Calculated properties

the gas-phase reaction CH3CH2SH + SiF(OSiH3)3 → HF + Si(OSiH3)3(SCH2CH3), second reactant: a molecular model of a fluoride; surface modeled: silica
functional: PW6B95-D3(BJ)//ωB97X-D3(BJ)
remark: not checked against measurements
enthalpy of reaction at 298 K: 89.9 kJ mol⁻¹